Calculated properties

Within PBEsol, the (11-20) surface of BaPbH6 in R-3m (7.2 Å film) is found to have a valence band maximum below the vacuum level of 4.69 eV.
Within vdW-DF-cx, the (001) face of zirconium orthogermanate (ZrGeO4) in I41/a (10.5 Å thick) is found to have a valence band maximum below the vacuum level of 7.38 eV.
Within WC, the (001) face of Fe4Co in I4/mmm (14.1 Å thick) is found to have a calculated band gap of 0.00 eV.
Within PBE, the (0001) face of hcp elemental ruthenium in P63/mmc (10.6 Å thick) is found to have a work function Φ of 4.96 eV. Measurements on it find a work function of 5.52 eV (single crystal, (0001) face, photoemission).
Within PBE+D3(BJ), a Cl substitutional on Te (ClTe) (site 3 of 3) in ordered Sb2S1.5Te1.5 in P1 (1 of 9 replaced) is found to have an energy of substitution of -0.35 eV.
A two-dimensional structure of HfSSe in R3m (4-layer slab) was studied in PBEsol (remark: doubtful), where its E_vac − E_CBM equals 6.29 eV.
Within PET-OMat-S (machine-learned potential), VCoSi in F-43m is found to have a ΔH_f of -0.54 eV per atom.
The (110) face of RuCoGa2 in P4/mmm (4.1 Å thick) was studied in PBEsol, where its specific surface energy equals 2.01 J/m^2.
Within LDA, the (11-20) surface of B2NP in R3m (13.0 Å film) is found to have a calculated band gap of 0.00 eV.
Within PBEsol, Ga4As2BrCl in Pm (remark: doubtful) is found to have an average ε_∞ of 10.35 and a n_avg (long-wavelength limit, mean over directions) of 3.218.
Within PBEsol, the (11-20) face of wurtzite tin monocarbide (H-passivated thin film, t = 5.3 Å) is found to have a calculated smallest valence-to-conduction band gap at the same k-point of 3.382 eV.
The (100) face of monoclinic zirconium(IV) oxide (15.2 Å thick) was studied in PBEsol, where its E_vac − E_CBM equals 3.86 eV. When ZrO2 (phase not stated) is measured, the electron affinity is 2.4 eV.